Compound  Symmetry  System  Theory  Remark  Surface formation energy [J m-2]
Mn6GeSi  P4/mmm  (100) surface  DFT-r2SCAN  -  1.9
In2Sn3S7  P21/m  (201) surface  DFT-r2SCAN  may be polar  0.3
Co₂FeMn  Fm3̄m, no. 225  (210) slab  DFT-r2SCAN  -  2.7
Li₄P₄Sr₃  Immm, no. 71  (100) slab  r2SCAN+rVV10  -  1.0
Hf₃LaN₄  P6₃/mmc, no. 194  (101̄1) slab  DFT-r2SCAN  -  1.9
C₂F₆Te₂  P2₁/c, no. 14  (012) slab  r2SCAN+D4  -  0.1
Sc3TiO6  Ia-3  (111) surface  DFT-r2SCAN  -  1.1
Ba₂Ge₄Ni₅  C2/m, no. 12  (001) slab, NM calculation  DFT-r2SCAN  -  0.5
MgTi2B6  P6/mmm  (0001) surface  DFT-r2SCAN  -  1.8
MgSnO3  R3c  (0001) surface  DFT-r2SCAN  may be polar  1.8
B11 TiAu  P4/nmm  (110) surface  DFT-r2SCAN  -  1.6
S₈Zr₂₁  I4/m, no. 87  (100) slab  DFT-r2SCAN  -  1.6